Simulation summary

r²SCAN+rVV10 gives monoclinic S5 Se1 W2 Zr1 [Cm] (ε_biax = +0.75% in the (001) plane) (remark: without LO-TO splitting) a highest optical phonon frequency at Γ of 426 1/cm.
DFT-PBEsol predicts that Ba2NF [R-3m] (+2.4% biaxial strain in the (0001) plane) (remark: without LO-TO splitting) has a highest optical phonon frequency at Γ of 364 1/cm.
DFT-PBEsol gives tetragonal Ni1 Rh2 Ta1 [P4/mmm] (remark: without LO-TO splitting) a highest optical phonon frequency at Γ of 237 1/cm.
DFT-PBEsol gives rhombohedral Mg3 Ti2 [R-3m] (remark: without LO-TO splitting) a highest optical phonon frequency at Γ of 302 1/cm.
DFT-PBEsol gives LiFeI4 [I-4] (remark: not the ground state; without LO-TO splitting) a highest optical phonon frequency at Γ of 281 1/cm.
DFT-PBEsol predicts that tetragonal Pd1 Rh1 Ti4 [P4/mmm] (ε_biax = -1% in the (001) plane) (remark: without LO-TO splitting) has a highest optical phonon frequency at Γ of 327 1/cm.
DFT-PBEsol gives tetragonal Ba1 C2 Fe2 [I4/mmm] (ε_biax = +3% in the (001) plane) (remark: without LO-TO splitting) a highest optical phonon frequency at Γ of 588 1/cm.
DFT-r2SCAN gives orthorhombic ordered Ga0.25Al0.75As0.75Sb0.25 [Pmm2] (remark: without LO-TO splitting) a highest optical phonon frequency at Γ of 378 1/cm.
DFT-PBEsol predicts that trigonal Pb1 Si1 Sn2 [P3m1] (remark: without LO-TO splitting) has a highest optical phonon frequency at Γ of 405 1/cm.
DFT-HSE06 gives Nb2Mo3 [R-3m] (at 4 GPa) (remark: without LO-TO splitting) a highest optical phonon frequency at Γ of 262 1/cm.
MACE-MPA-0 (machine-learned potential) predicts that monoclinic Ag1 Ga1 Se1 Te1 [Cc] (at 3 gigapascals) (remark: without LO-TO splitting) has a highest optical phonon frequency at Γ of 231 1/cm.
DFT-HSE06 gives orthorhombic Cd2 Hg1 S2 Te1 [Imm2] (remark: without LO-TO splitting) a highest optical phonon frequency at Γ of 272 1/cm.
PET-OMat-S (machine-learned potential) gives triclinic ordered InAl0.5Ga0.5BAs3 [P1] (constrained to the In2AlGaB2P6 lattice) (remark: without LO-TO splitting) a highest optical phonon frequency at Γ of 693 1/cm.
DFT-r2SCAN gives MgCd3S2Te2 [Pm] (remark: without LO-TO splitting) a highest optical phonon frequency at Γ of 338 1/cm.
PET-OMAD-S (machine-learned potential) gives orthorhombic Ca1 Ge1 Si1 [Imma] (remark: without LO-TO splitting) a highest optical phonon frequency at Γ of 213 1/cm.
DFT-r2SCAN predicts that tetragonal Fe1 Hf2 Rh1 [P4/mmm] (remark: without LO-TO splitting) has a highest optical phonon frequency at Γ of 211 1/cm.
DFT-r2SCAN gives rhombohedral Ba3 Lu4 O9 [R32] (ε_biax = +1% in the (0001) plane) (remark: without LO-TO splitting) a highest optical phonon frequency at Γ of 678 1/cm.
DFT-r2SCAN predicts that rhombohedral Al3 Co1 Ti2 [R-3m] (at 2 gigapascals) (remark: without LO-TO splitting) has a highest optical phonon frequency at Γ of 561 1/cm.
DFT-HSE06 predicts that orthorhombic La2 Ni1 Zn1 [Amm2] (ε_biax = -1.5% in the (001) plane) (remark: without LO-TO splitting) has a highest optical phonon frequency at Γ of 185 1/cm.
rigid-ion Morse (force field) predicts that rhombohedral ordered Mg0.8Zn0.2O [R-3m] (remark: without LO-TO splitting) has a highest optical phonon frequency at Γ of 719 1/cm.
DFT-PBEsol predicts that rhombohedral ordered Cd0.75Hg0.25S0.75Te0.25 [R3m] (remark: without LO-TO splitting) has a highest optical phonon frequency at Γ of 264 1/cm.
PET-OMat-S (machine-learned potential) predicts that trigonal As1 In1 Li1 [P-3m1] (remark: without LO-TO splitting) has a highest optical phonon frequency at Γ of 317 1/cm.
DFT-HSE06 predicts that TiCoSi [P4/nmm] (at 15 GPa) (remark: without LO-TO splitting) has a highest optical phonon frequency at Γ of 484 1/cm.
DFT-PBEsol gives tetragonal Ge2 Si3 Sn1 [I-4m2] (remark: without LO-TO splitting) a highest optical phonon frequency at Γ of 450 1/cm.